| formula | symmetry | system | functional | remark | result |
|---|---|---|---|---|---|
| rutile GeO2 | P42/mnm | Al on Ge's site next to Al on Ge's site, in its lowest form at each charge | HSEsol | the pair may not be bound; not checked against measurements | relaxation volume (charge -2, Fermi level at the valence band top) 0.7 Å³; relaxation volume (charge -2, Fermi level at the conduction band bottom) -15.9 Å³; slope of the formation energy with tensile biaxial strain in the (001) plane (charge -2, Fermi level at the valence band top) -36 meV/%; slope of the formation energy with tensile strain under uniaxial stress along [100] (charge -2, Fermi level at the valence band top) -9 meV/% |
| 4H-SiC | - | Ga on the Si site neighboring O on the C site, most favourable atomic arrangement for each defect charge | DD-r2SCAN | not checked against measurements | relaxation volume (charge 0) 5.2 Å³; slope of the formation energy with tensile biaxial strain in the (001) plane (charge 0) -161 meV/%; slope of the formation energy with tensile strain under uniaxial stress along [100] (charge 0, minimum over orientations) -115 meV/%; slope of the formation energy with tensile strain under uniaxial stress along [100] (charge 0, maximum over orientations) -21 meV/% |
| α-Al2O3 | R-3c | Y on Al's site next to a vacancy of O, in its lowest form at each charge | DD-r2SCAN | not checked against measurements | relaxation volume (charge +2, Fermi level at the valence band top) 12.0 Å³; relaxation volume (charge +2, Fermi level at the conduction band bottom) 28.1 Å³; slope of the formation energy with tensile biaxial strain in the (001) plane (charge +2, Fermi level at the valence band top) -65 meV/%; slope of the formation energy with tensile strain under uniaxial stress along [100] (charge +2, Fermi level at the valence band top, minimum over orientations) -44 meV/%; slope of the formation energy with tensile strain under uniaxial stress along [100] (charge +2, Fermi level at the valence band top, maximum over orientations) 0 meV/% |
| diamond-cubic Ge | Fd-3m | substitutional C dopant neighboring a substitutional N dopant, most favourable atomic arrangement for each defect charge | DD-r2SCAN | - | relaxation volume (charge -2, Fermi level at the valence band top) -12.8 Å³; relaxation volume (charge -2, Fermi level at the conduction band bottom) -28.4 Å³; slope of the formation energy with tensile biaxial strain in the (001) plane (charge -2, Fermi level at the valence band top, minimum over orientations) 4 meV/%; slope of the formation energy with tensile biaxial strain in the (001) plane (charge -2, Fermi level at the valence band top, maximum over orientations) 191 meV/%; slope of the formation energy with tensile strain under uniaxial stress along [110] (charge -2, Fermi level at the valence band top, minimum over orientations) -47 meV/%; slope of the formation energy with tensile strain under uniaxial stress along [110] (charge -2, Fermi level at the valence band top, maximum over orientations) 170 meV/% |
| 2H-AlN | - | Sc on the Al site neighboring interstitial N, most favourable atomic arrangement for each defect charge | DD-r2SCAN | not checked against measurements | relaxation volume (charge +1, Fermi level at the valence band top) 17.6 Å³; relaxation volume (charge +1, Fermi level at the conduction band bottom) 24.6 Å³; slope of the formation energy with tensile biaxial strain in the (001) plane (charge +1, Fermi level at the valence band top) -410 meV/%; slope of the formation energy with tensile strain under uniaxial stress along [100] (charge +1, Fermi level at the valence band top, minimum over orientations) -182 meV/%; slope of the formation energy with tensile strain under uniaxial stress along [100] (charge +1, Fermi level at the valence band top, maximum over orientations) -74 meV/% |
| o-HfO$_{2}$ | Pca2$_{1}$ | La on the Hf site neighboring an O vacancy, most favourable atomic arrangement for each defect charge | HSE | not checked against measurements | relaxation volume (charge -1, Fermi level at the valence band top) 9.9 Å³; relaxation volume (charge -1, Fermi level at the conduction band bottom) 8.5 Å³; slope of the formation energy with tensile biaxial strain in the (001) plane (charge -1, Fermi level at the valence band top) -184 meV/%; slope of the formation energy with tensile strain under uniaxial stress along [100] (charge -1, Fermi level at the valence band top) -32 meV/% |
| HfZrO$_{4}$ | Pc | La on the Hf site neighboring N on the O site, ordered alloy, ground-state structure in each charge state | HSE | the pair may not be bound; not checked against measurements | relaxation volume (charge -2, Fermi level at the valence band top) 18.2 Å³; relaxation volume (charge -2, Fermi level at the conduction band bottom) 14.8 Å³; slope of the formation energy with tensile biaxial strain in the (001) plane (charge -2, Fermi level at the valence band top) -312 meV/%; slope of the formation energy with tensile strain under uniaxial stress along [100] (charge -2, Fermi level at the valence band top) -45 meV/% |
| wurtzite ZnO | - | Na on the Zn site neighboring Na on the Zn site, most favourable atomic arrangement for each defect charge | HSE | not checked against measurements | relaxation volume (charge -1, Fermi level at the valence band top) 12.0 Å³; relaxation volume (charge -1, Fermi level at the conduction band bottom) 9.4 Å³; slope of the formation energy with tensile biaxial strain in the (001) plane (charge -1, Fermi level at the valence band top) -144 meV/%; slope of the formation energy with tensile strain under uniaxial stress along [100] (charge -1, Fermi level at the valence band top) -41 meV/% |
| alpha-quartz SiO$_{2}$ | - | Al on the Si site neighboring K in an interstitial position, most favourable atomic arrangement for each defect charge | DD-r2SCAN | depends on the cell's size; not checked against measurements | relaxation volume (charge +1, Fermi level at the valence band top) 43.5 Å³; relaxation volume (charge +1, Fermi level at the conduction band bottom) 64.2 Å³ |
| wurtzite GaN | P6$_{3}$mc | F on the N site neighboring Fe on the Ga site, most favourable atomic arrangement for each defect charge | r²SCAN | not checked against measurements | relaxation volume (charge +2, Fermi level at the valence band top) 7.4 Å³; relaxation volume (charge +2, Fermi level at the conduction band bottom) 18.8 Å³; slope of the formation energy with tensile biaxial strain in the (001) plane (charge +2, Fermi level at the valence band top) -209 meV/%; slope of the formation energy with tensile strain under uniaxial stress along [100] (charge +2, Fermi level at the valence band top, minimum over orientations) -72 meV/%; slope of the formation energy with tensile strain under uniaxial stress along [100] (charge +2, Fermi level at the valence band top, maximum over orientations) -68 meV/% |
| diamond cubic Si | Fd-3m | substitutional Sb dopant neighboring a monovacancy, most favourable atomic arrangement for each defect charge | HSE | the spin is unsure | relaxation volume (charge 0) -8.6 Å³; slope of the formation energy with tensile biaxial strain in the (001) plane (charge 0, minimum over orientations) 0 meV/%; slope of the formation energy with tensile biaxial strain in the (001) plane (charge 0, maximum over orientations) 199 meV/%; slope of the formation energy with tensile strain under uniaxial stress along [110] (charge 0, minimum over orientations) -12 meV/%; slope of the formation energy with tensile strain under uniaxial stress along [110] (charge 0, maximum over orientations) 185 meV/% |
| VSi$_{2}$ | P6$_{2}$22 | He in an interstitial position, another low-energy site, He coordinated by 2 V and 2 Si, 1.50 Å from the closest ideal Si lattice site | r²SCAN | rough, from a coarse k-mesh | relaxation volume 8.5 Å³ |